Task: estimate the DFT-r2SCAN result for a neutral Va$_{Sr}$ center in SrZn$_3$Ga$_2$ in P6/mmm (36-atom simulation cell, with respect to the elemental phases) (remark: doubtful).
Answer: formation energy 2.17 eV

Task: estimate the optB88-vdW result for a neutral Va$_{W}$ center (site 1 of 2) in TaW$_2$SnS$_8$ in P3m1 (36-atom simulation cell, with respect to the elemental phases) (remark: doubtful: it includes the strain energy of another functional's geometry).
Answer: formation energy 5.00 eV

Task: estimate the DFT-HSE06 result for a neutral N$_{i}$ center in HfTa$_5$C$_5$ in C2/m (33-atom simulation cell, with respect to the elemental phases) (remark: doubtful: it includes the strain energy of another functional's geometry).
Answer: formation energy -1.41 eV

Task: estimate the DFT-HSE06 result for a neutral Va$_{O}$ center (site 2 of 3) in strontium monofluorophosphate (SrPO$_3$F) in P2$_1$/c (24-atom simulation cell, with respect to the elemental phases) (remark: doubtful: it includes the strain energy of another functional's geometry).
Answer: formation energy 4.60 eV

Task: estimate the DFT-r2SCAN result for a neutral Te$_{Se}$ center in ordered CaTe$_{0.75}$Se$_{0.25}$ in Pm-3m (32-atom simulation cell, with respect to the elemental phases).
Answer: formation energy 0.45 eV

Q: What does MACE-MPA-0 (machine-learned potential) give for a neutral Va$_{O}$ center (site 2 of 4) in europium phosphate (EuPO$_4$) in P2$_1$/c (24-atom simulation cell, with respect to the elemental phases)?
A: The formation energy is 3.05 eV.

Task: estimate the AM05 result for a neutral Va$_{Cu}$ center (site 2 of 2) in AuCu$_6$In in P-6m2 (24-atom simulation cell, with respect to the elemental phases) (remark: doubtful: it includes the strain energy of another functional's geometry).
Answer: formation energy 1.10 eV

Task: estimate the DFT (LDA) result for a neutral Li interstitial in NaAg2AlF6 in R-3 (30-atom cell, from the pure elements) (remark: doubtful: it includes the strain energy of another functional's geometry).
Answer: formation energy -1.11 eV

Task: estimate the DFT-HSE06 result for a neutral C$_{i}$ center in MnFe$_6$CoB$_4$ in Cmm2 (36-atom simulation cell, with respect to the elemental phases) (remark: doubtful: it includes the strain energy of another functional's geometry).
Answer: formation energy 3.69 eV

Task: estimate the DFT-r2SCAN result for a neutral Va$_{Ga}$ center (site 4 of 4) in Ga$_4$Al$_3$AsSb$_6$ in P1 (42-atom simulation cell, with respect to the elemental phases).
Answer: formation energy 2.54 eV

Task: estimate the r2SCAN+SOC result for a neutral Ca vacancy in Ca2Rh3AlSi4 in P-4m2 (30-atom cell, from the pure elements) (remark: doubtful: it includes the strain energy of another functional's geometry).
Answer: formation energy 3.57 eV

Q: What does PET-MAD-S 1.6 (machine-learned potential) give for a neutral P-on-Cd antisite in LaAgCdP2 in P3m1 (30-atom cell, from the pure elements)?
A: The formation energy is 2.62 eV.

Q: What does PET-OMat-S (machine-learned potential) give for a neutral Ga-on-As antisite (next to 3 Ga and 1 In) in In2Ga2P3As in Pm (32-atom cell, from the pure elements)?
A: The formation energy is 1.75 eV.

Task: estimate the DFT (LDA) result for a neutral Va$_{F}$ center (2-fold site) in K$_2$NaCdF$_6$ in I4/m (30-atom simulation cell, with respect to the elemental phases) (remark: doubtful: it includes the strain energy of another functional's geometry).
Answer: formation energy 1.00 eV

Q: What does DFT-PBEsol give for a neutral Co$_{Nb}$ center (site 2 of 2) in TiTaNb$_2$Co$_{12}$ in R3m (48-atom simulation cell, with respect to the elemental phases) (remark: doubtful: the cells may differ in a second way, such as a distortion that only some of them made, so their differences needn't come from the stated change)?
A: The formation energy is 2.02 eV.

Q: What does PET-OMat-S (machine-learned potential) give for a neutral C interstitial in MoCo2Al in P4/mmm (32-atom cell, from the pure elements)?
A: The formation energy is 0.42 eV.